Calculated properties

AlY (Pm-3m, cubic), neutral aluminum-on-yttrium antisite defect, in the aluminum-rich limit, using a cell of 32 atoms by MACE-MPA-0 (machine-learned potential) -> defect formation enthalpy ΔH_f 0.3 eV
PbBi2S4 (R-3m), neutral Bi vacancy, 28-atom cell, from the pure elements by r²SCAN+rVV10 -> defect formation enthalpy ΔH_f 4.1 eV
SnPb3Se3Te (P4mm, tetragonal), neutral lead vacancy (site 2 of 3), 32-atom supercell, referenced to the pure elements by r²SCAN+rVV10 -> defect formation enthalpy ΔH_f 1.5 eV
Pd4Te5S3 (P3m1, trigonal), neutral palladium vacancy (site 4 of 4), 36-atom supercell, referenced to the pure elements by SCAN+rVV10 (remark: doubtful: it includes the strain energy of another functional's geometry) -> defect formation enthalpy ΔH_f 1.3 eV
NiBa2P (R3m, rhombohedral), neutral nickel-on-phosphorus antisite defect, 28-atom supercell, referenced to the pure elements by MACE-MPA-0 (machine-learned potential) -> defect formation enthalpy ΔH_f 2.6 eV
VZrTe4, neutral tellurium vacancy (next to 1 V and 2 Zr) in a sheet, 36-atom supercell, referenced to the pure elements by SevenNet-0 (machine-learned potential) -> defect formation enthalpy ΔH_f 1.2 eV
Pb2CdSn3S6 (P-1), neutral Sn vacancy (5-fold site), 36-atom cell, from the pure elements by optB88-vdW (remark: doubtful: it includes the strain energy of another functional's geometry) -> defect formation enthalpy ΔH_f 1.7 eV
In2Sc2La2O (I4/mmm, tetragonal), neutral indium vacancy, 35-atom supercell, referenced to the pure elements by r2SCAN -> defect formation enthalpy ΔH_f 3.1 eV
AuScOSe (P21, monoclinic), neutral scandium vacancy (site 2 of 2), 32-atom supercell, referenced to the pure elements by r2SCAN -> defect formation enthalpy ΔH_f 7.0 eV
AlHf4C3 (P63/mmc, hexagonal), neutral hydrogen in an interstitial position, 48-atom supercell, referenced to the pure elements by PBEsol -> defect formation enthalpy ΔH_f -0.5 eV
In2Ag7Au3 (P3m1, trigonal), neutral indium vacancy (next to 3 Ag, 3 Au and 6 In), 48-atom supercell, referenced to the pure elements by r²SCAN+rVV10 (remark: doubtful) -> defect formation enthalpy ΔH_f -0.2 eV
ZrTeSe4 (C2/m, monoclinic), neutral zirconium vacancy, 36-atom supercell, referenced to the pure elements by LDA (remark: doubtful: it includes the strain energy of another functional's geometry) -> defect formation enthalpy ΔH_f 6.4 eV
In2Al3PAs4 (I-4m2), neutral As interstitial, 30-atom cell, from the pure elements by optPBE-vdW (remark: doubtful: it includes the strain energy of another functional's geometry) -> defect formation enthalpy ΔH_f 3.2 eV
In2SeS (P63mc, hexagonal), neutral selenium vacancy (site 1 of 2), 48-atom supercell, referenced to the pure elements by r2SCAN (remark: doubtful: it includes the strain energy of another functional's geometry) -> defect formation enthalpy ΔH_f 2.3 eV
Zn2CdMg3O6 (C222, orthorhombic), neutral zinc vacancy, 48-atom supercell, referenced to the pure elements by HSE06 (remark: doubtful: it includes the strain energy of another functional's geometry) -> defect formation enthalpy ΔH_f 7.0 eV
Cd4SSe2Te (Amm2), neutral Se vacancy, 32-atom cell, from the pure elements by HSE06 -> defect formation enthalpy ΔH_f 2.7 eV